{"compound": "Ga3Al2P3Sb2", "space_group": "Imm2", "system": "(100) surface, 6.1 Å film", "method": "HISS", "CBM depth below vacuum [eV]": 4.75}
{"compound": "TlGeSbBr6", "space_group": "P312", "system": "(11-20) surface, 3.6 Å film", "method": "DFT-r2SCAN", "surface energy per unit area [J/m²]": 0.13}
{"compound": "Zr-Au-Al compound Zr2AuAl2", "space_group": "C2/m, No. 12", "system": "palladium on the gold site, doped with 16.7% palladium", "method": "DFT-r2SCAN", "lattice constant a [angstrom]": 10.29, "lattice parameter b [angstrom]": 4.203, "c-axis lattice parameter [angstrom]": 9.884, "mean dopant–neighbour distance over the 4 closest atoms [angstrom]": 2.496, "relative change in mean atomic volume [%]": -0.398}
{"compound": "As2Se3", "space_group": "P-3m1, No. 164", "system": "two-dimensional crystal, 1L nanosheet", "method": "rVV10", "CBM depth below vacuum [eV]": 4.94}
{"compound": "Ta-Ru compound TaRu5", "space_group": "P-62m, No. 189", "method": "DFT-r2SCAN", "calculated band gap E_g [eV]": 0.00}
{"compound": "Ag-Cd compound Ag3Cd", "space_group": "Pm-3m, No. 221", "method": "DFT-HSE06", "calculated band gap E_g [eV]": 0.00}
{"compound": "LaBiO2Te", "space_group": "I4mm", "method": "PBEsol+D3(BJ)", "calculated maximum gap around the Fermi energy [eV]": 0.719, "calculated energy gap between occupied and unoccupied states [eV]": 0.719}
{"compound": "Ba5Bi2O2 (barium bismuth oxide)", "space_group": "C2/m, No. 12", "system": "(010) face, 8.3 Å slab", "method": "DFT-PBEsol", "surface energy per unit area [J/m²]": 0.46}
{"compound": "ZrSSe", "space_group": "Pmn21, No. 31", "system": "two-dimensional crystal, 3L", "method": "r2SCAN+D3(BJ)-ATM", "energy of cleavage [J/m²]": 0.27}
{"compound": "Ti2Mo4Si5 (titanium molybdenum silicide)", "space_group": "C2/c, No. 15", "system": "arsenic on the silicon site (next to 6 Mo, 3 Si and 1 Ti), 1 out of 20", "method": "DFT-PBEsol", "remark": "doubtful: it relaxed to a cell whose proportions differ from the given one's by over 8%", "mean density of states in a window of roughly ±0.4 eV centred on E_F [states/eV per atom]": 0.645}
{"compound": "Sr6S5Se", "space_group": "C2/m, No. 12", "method": "DD-r2SCANH", "calculated maximum gap around the Fermi energy [eV]": 4.251, "calculated energy gap between occupied and unoccupied states [eV]": 4.251}
{"compound": "Ba-Mg-Ag-Zn compound Ba2MgAg3Zn4", "space_group": "P-4m2, No. 115", "system": "neutral native zinc interstitial, 30-atom host supercell, chemical potentials taken from the elemental phases", "method": "DFT-PBEsol", "remark": "doubtful", "formation enthalpy [eV]": 0.49}